Calculated properties

gas-phase dissociation CoH(iPr-amd)⁺ → Co(iPr-amd) + H⁺, iPr-amd: N,N'-diisopropylacetamidinato; ωB97M-V//ωB97X-D3(BJ) (remark: not checked against measurements; a ground state's spin is unsure); dissociation energy at 0 K 9.23 eV
an antiparallel bilayer of CdI2-type CaBr2 sliding from AbC AcB to AbC BaC stacking, sites lettered from the bottom, anions in capitals; LDA (remark: not checked against measurements); energy of a shear domain wall (Frenkel-Kontorova model) 0.394 eV/nm; energy of a tensile domain wall (Frenkel-Kontorova model) 0.619 eV/nm; width of a tensile domain wall (Frenkel-Kontorova model) 4.52 nm
Pca2₁ HfO2 with Si on 3.12% and Ti on 3.12% of the cation sites, stress-free, single Hf30SiTiO64 special quasirandom structure, lowest-barrier path found without constraints for polarization reversal in 32 formula units; PBEsol (remark: not checked against measurements); switching barrier 35.0 meV per formula unit
cubic ZrN (zirconium nitride) (Fm-3m, #225), P interstitial, lowest-energy site, kick-out configuration with P on the N site, P coordinated by 1 N, host N displaced from lattice sites, P from PH3 releasing H2; r²SCAN (remark: not checked against measurements); solution energy (without zero-point energy) 5.71 eV; solution energy (with zero-point energy) 5.56 eV
Ga-Zn-O in the amorphous phase (Ga:Zn at. ratio 1:2), Zn atom (bonded to 5 O; 3.16 Å from the defect) at an O vacancy holding one H (charge -1; as H on metal; the missing O was bonded to 1 Ga and 3 Zn; nearest metals Zn at 1.3 Å, Ga at 1.7 Å, Zn at 2.0 Å, Zn at 2.1 Å and Zn at 3.2 Å); LAK on r2SCAN geometries (remark: such values missed their lab check; a learned potential made the glass; it may ionize in a larger cell; metals trap two of the electrons, and in HSE06 such forms are almost never as stable as charge +1); quadrupole coupling C_Q of ⁶⁷Zn -22.8 MHz
OH- and H-passivated Ge(100)-2×1 (one of each per dimer, OH lining one side of the row and H the other), N atom (in F2N; bonded to 2 F, and to Ge of the surface) of reacted NF3 (split into F2N (on Ge) and F (on Ge)), adsorption density 0.78 nm⁻²; r2SCAN on r2SCAN+rVV10 geometries (remark: other products may be lower; less sure, as electrons probably drifted into a level that the hole pulls down); Bader charge of N (with the core hole, counting its charge) -0.01 e; adsorbate's gain of Bader electrons with the core hole (which overstates the charge transfer) 0.55
MgO(111) after fluorination, with 13.1 bridging F/nm², plus 4.4 HF/nm² adsorbed, reaction HF(g) → HF(surface, split or whole), 0.92 nm² supercell; RPBE//r2SCAN+rVV10 (remark: not checked against measurements; a rebuilt layer, which a real surface needn't reach); mean reaction energy (from zero up to this coverage) -0.99 eV; mean reaction energy (from 2.2 per nm² up to this coverage) -1.92 eV
amorphous In-Ga-Zn oxide (In:Ga:Zn = 1:2:1), O atom (bonded to 3 Ga; 3.26 Å from the defect) at interstitial H (charge +1; as a hydroxyl; nearest metals Ga at 2.5 Å, Zn at 2.5 Å, Zn at 2.6 Å, In at 2.8 Å and Ga at 3.0 Å); r²SCAN (remark: such values missed their lab check; a learned potential made the glass); quadrupole coupling C_Q of ¹⁷O 6.37 MHz; field-gradient asymmetry η 0.15